First-principles data

two-atom system of uncharged V and Cr in free space, lowest electronic state found, head-on collision, by centre-of-mass energy / scalar-relativistic CCSD(T) (remark: not checked against measurements; less sure, as one determinant describes the pair poorly) / distance of closest approach (at 1 eV) 1.425 Å / distance of closest approach (at 3 eV) 1.343 Å / distance of closest approach (at 10 eV) 1.227 Å
amorphous HfO2 with 6.7 OH per nm², C atom (bonded to H, N and C; one of 2 alike) of intact adsorbed pyridine, coverage 0.84 per nm² / PBEsol ΔSCF on r2SCAN+rVV10 geometries (remark: not checked against measurements; one small patch, and a learned potential made the glass) / core-level C 1s binding-energy shift (relative to C bonded to H, N and C in gaseous pyridine) -0.95 eV